First-principles data

Formula & Space group & Case & Functional & Result \\
\hline
wurtzite AlN & P63mc & Zr on Al's site next to a vacancy of N, charge 0, spin 1, about Cs symmetry, nucleus: Al with 4 N at 1.87 to 1.90 Å, 5.31 Å from the atom with the most spin, mean of 2 alike & HSE06 hybrid DFT & ²⁷Al quadrupolar coupling constant 1.87 MHz; asymmetry parameter of the electric-field-gradient (EFG) tensor 0.26; site spin magnetisation (Voronoi-cell integration) 0.006 electrons; s-orbital spin population in the atom's PAW sphere 0.001 electrons; p contribution to the site's PAW-sphere spin magnetisation 0.003 electrons; d contribution to the site's PAW-sphere spin magnetisation 0.001 electrons \\
α-aluminium oxide & - & Zn_Al–Si_Al center, charge +1, spin 1/2, about C1 symmetry, nucleus: Al with 6 O at 1.85 to 1.97 Å, 1.86 Å from the atom with the most spin & r2SCAN on HSE06 geometries & ²⁷Al quadrupolar coupling constant 2.94 MHz; site spin magnetisation (Voronoi-cell integration) -0.003 electrons \\
hexagonal lanthanum(III) oxide & P3̄m1 & Oᵢ–Al_La center, charge +1, spin 1/2, about C1 symmetry, nucleus: Al with 4 O at 1.80 to 1.84 Å, part of the defect, 2.33 Å from the atom with the most spin & HSE06 hybrid DFT & ²⁷Al quadrupolar coupling constant 8.75 MHz; asymmetry parameter of the electric-field-gradient (EFG) tensor 0.15; site spin magnetisation (Voronoi-cell integration) -0.005 electrons; s-orbital spin population in the atom's PAW sphere -0.001 electrons; p contribution to the site's PAW-sphere spin magnetisation -0.002 electrons; d contribution to the site's PAW-sphere spin magnetisation -0.001 electrons \\
HfZrO4 & Pc & Al on Hf's site next to C on O's site, polar orthorhombic phase, Hf and Zr in alternate (001) planes, charge 0, spin 1/2, on the O site with 2 Hf and 1 Zr at a mean 2.11 Å, about C1 symmetry, nucleus: Al with 3 O at 1.77 to 1.85 Å and 1 C at 1.93 Å, part of the defect, 1.93 Å from the atom with the most spin & DD-PBE0 on HSE06 geometries & ²⁷Al quadrupolar coupling constant -19.2 MHz; site spin magnetisation (Voronoi-cell integration) 0.012 electrons \\